First-principles data

| Formula | Case | Method | ²⁵Mg quadrupolar coupling constant CQ [MHz] | Voronoi spin population of the atom [electrons] |
|---|---|---|---|---|
| periclase (magnesium monoxide) | vacancy–Na defect pair (VMg–NaMg), charge -1, spin 1, about C2v symmetry, nucleus: Mg with 6 O at 2.02 to 2.16 Å, 2.02 Å from the atom with the most spin, mean of 2 alike | PBEsol on HSE06 geometries | 3.70 | -0.003 |